DFT results

Compound; Space group; Case; Functional; E_f [eV]
triclinic ordered ErW₀.₁₂₅Mo₀.₈₇₅O₃; P1, triclinic; neutral Mo vacancy, Mo-rich; r2SCAN+U; 0.14
rhombohedral ordered Sr₀.₅Ca₀.₅PbO₃; R3, rhombohedral; neutral O vacancy, O-rich; r2SCAN meta-GGA; 2.44
tetragonal RbHf₂N₃; I4/mmm, tetragonal; neutral N vacancy, N-rich; r2SCAN meta-GGA; 4.30
rhombohedral ordered Mg₀.₈Zn₀.₂Se; R3m, rhombohedral; neutral Zn vacancy, Zn-rich; r2SCAN+rVV10; 4.04
trigonal NiPt₂Be₃; P-3m1, trigonal; neutral Ni vacancy, Ni-rich; r2SCAN meta-GGA; 1.01
orthorhombic MgIrCu; Imma, orthorhombic; neutral Mg vacancy, Mg-rich; DFT (PBEsol); 2.47
In2Ti6N7; P63/mmc; neutral In vacancy, In-rich; r2SCAN meta-GGA; 0.43
orthorhombic Tc₅FeRh₂; Amm2, orthorhombic; neutral Fe vacancy, Fe-rich; r2SCAN meta-GGA; 2.25
orthorhombic Li₂Al₂W₃TeO₁₆; Cmm2, orthorhombic; neutral O vacancy, O-rich; r2SCAN meta-GGA; 1.55
LiHf2N3; C2/m; neutral N vacancy, N-rich; r2SCAN meta-GGA; 3.12
rhombohedral ScAl(BO₃)₂; R-3, rhombohedral; neutral O vacancy, O-rich; r2SCAN meta-GGA; 7.03
triclinic Y₈AlSi₂O₁₆(AsO₄); P1, triclinic; neutral O vacancy, O-rich; r2SCAN meta-GGA; 2.66